At the r²SCAN level, the (110) surface of ZnTe (F4̄3m, #216) (slab thickness = 4.3 Å) shows an average nearest-neighbor distance ⟨d_NN⟩ of 2.568 Å, a geometric slab thickness excluding atomic radii of 2.597 Å and a smallest interatomic separation of 2.568 Å.

According to HISS, Pd₃NiZn₂ (Cmmm, #65) has an electronic density of states near the Fermi level (within about 0.4 eV) of 0.214 states/eV per atom, a spin polarization near the Fermi level of -0.02 % and a maximum spin magnetic moment on a single atom of 1.008 Bohr magnetons.

At the r²SCAN level, Re substituting for Mg (ReMg) in wurtzite MgTe (1-in-24 replacement) shows a cell spin magnetic moment of 5 Bohr magnetons and a maximum spin magnetic moment on a single atom of 3.478 Bohr magnetons.

At the PBEsol level, Fe substituting for In (FeIn) in CaLa₂InO (P2/m, #10) (1-in-6 replacement) shows a cell parameter a of 4.769 Å, a b lattice parameter of 5.015 Å, a cell parameter along the c axis of 5.032 Å, a mean dopant–neighbour distance over the 12 closest atoms of 3.437 Å and a volumetric strain based on volume per atom of -1.194 %.